DFT results

Compound; System; Method; Remark; ²H quadrupole coupling C_Q (eQV_zz/h) [MHz]; Quadrupole asymmetry parameter η
amorphous InGaZnO4 (a-InGaZnO4); "H atom (neighbours Ga at 1.61 Å (which has 3 O), Zn at 1.75 Å (3 O); nearest O at 2.53 and 2.66 Å) at interstitial H (charge -1; as H on metal; nearest metals Ga at 1.6 Å, Zn at 1.7 Å, In at 2.9 Å, Zn at 3.0 Å and Zn at 3.5 Å)"; LAK on r²SCAN geometries; "such values missed their lab check, which had only other elements; a learned potential made the glass; usually not the lowest form at this charge; includes a lasting rearrangement of the glass"; 0.058; 0.60